Calculated properties

crystal & system & theory & remark & result \\
\hline
HfO₂(1̄11) (monoclinic, hydroxylated, 2.3 terminal OH nm⁻² + 2.3 bridging OH nm⁻²) & C atom (in C9H21O3Ti; bonded to 3 H and C; one of 6 alike) of the adsorbed product of the step O-H* + Ti(OiPr)4 → O-Ti(OiPr)3* + iPrOH, adsorption density 0.76 nm⁻² & PBEsol ΔSCF on r2SCAN+rVV10 geometries & not checked against measurements; the product may have lower forms & core-level C 1s binding-energy shift (relative to C bonded to 3 H and C in gaseous Ti(OiPr)4) -0.38 eV \\
amorphous SiO2 with 4.1 OH per nm² & C atom (in a molecule with no bond to the surface; bonded to 3 H and C; one of 3 alike) of intact adsorbed tBuOH, coverage 0.69 per nm² & PBEsol ΔSCF on r2SCAN+rVV10 geometries & not checked against measurements; one small patch, and a learned potential made the glass; the surface is metastable, as it has a lower form & core-level C 1s binding-energy shift (relative to C bonded to 3 H and C in gaseous tBuOH) -0.12 eV \\